Calculated properties

[MACE-MPA-0 (machine-learned potential)] monoclinic ZrWTiN₂ [Cc]: lowest optical phonon at the zone centre (negative if imaginary) = 48.21 cm⁻¹
[HSE06 hybrid DFT] tetragonal Ga₃B₄P₇ [I4̄m2], 1.5 GPa: lowest optical phonon at the zone centre (negative if imaginary) = 86.12 cm⁻¹
[GGA-PBEsol] tetragonal Rh₂AgIn [P4/mmm], fixed Rh₂ZnIn cell: lowest optical phonon at the zone centre (negative if imaginary) = 164.0 cm⁻¹
[r2SCAN meta-GGA] tetragonal Hf₄NiAl [I422]: lowest optical phonon at the zone centre (negative if imaginary) = 12.28 cm⁻¹
[HSE06 hybrid DFT] tetragonal Ga₄BAs₅ [I4̄m2], under uniaxial strain of +2% in the [100] direction: lowest optical phonon at the zone centre (negative if imaginary) = 65.64 cm⁻¹
[PET-OMat-S (machine-learned potential)] ilmenite-type MnNiO₃: lowest optical phonon at the zone centre (negative if imaginary) = 181.2 cm⁻¹
[PET-MAD-S 1.6 (machine-learned potential)] tetragonal Ba₂CaLaSb₂ [P4̄m2]: lowest optical phonon at the zone centre (negative if imaginary) = 55.41 cm⁻¹
[HSE06 hybrid DFT] tetragonal BeZnGe₂As₄ [I4̄], under uniaxial strain of +1% in the [110] direction: lowest optical phonon at the zone centre (negative if imaginary) = 90.87 cm⁻¹
[r2SCAN meta-GGA] orthorhombic HfNi₅ [Cmmm], fixed HfPd₅ cell: lowest optical phonon at the zone centre (negative if imaginary) = 17.72 cm⁻¹
[r2SCAN meta-GGA] tetragonal Si₃GeSn₂ [I4̄m2], (001)-plane biaxial strain: +1%: lowest optical phonon at the zone centre (negative if imaginary) = 71.20 cm⁻¹, mean lattice thermal conductivity at 300 K = 51.58 W/(m K), lattice thermal conductivity across the c axis at 300 K = 57.24 W/(m K), mean lattice thermal conductivity at 300 K with a single isotope of each element = 68.23 W/(m K)
[HSE06 hybrid DFT] Ba2LaSbO6 [Fm-3m]: lowest optical phonon at the zone centre (negative if imaginary) = -114.6 cm⁻¹
[HSE06 hybrid DFT] rock salt hafnium nitride, [110]–[001] shear strain: +3.6%: lowest optical phonon at the zone centre (negative if imaginary) = 504.9 cm⁻¹
[WC] cubic MgYAuGa [F4̄3m]: lowest optical phonon at the zone centre (negative if imaginary) = 88.30 cm⁻¹
[rVV10] trigonal ordered ZrS₀.₇₅Se₀.₂₅Te [P3m1], fixed Sn₄S₃SeTe₄ cell: lowest optical phonon at the zone centre (negative if imaginary) = 16.16 cm⁻¹
[GGA-PBEsol] LuPdCuSn [F-43m], on the lattice of ScPdCuSn: lowest optical phonon at the zone centre (negative if imaginary) = 116.5 cm⁻¹
[GGA-PBEsol] tetragonal LaAg₄Ga₂ [I4/mmm]: lowest optical phonon at the zone centre (negative if imaginary) = 32.69 cm⁻¹, resistivity from phonons at 300 K (in the basal plane) = 32.46 μΩ cm, resistivity from phonons at 300 K (along c) = 24.31 μΩ cm, electron-phonon coupling constant λ = 0.554, electrons' mean free path at 300 K = 5.541 nm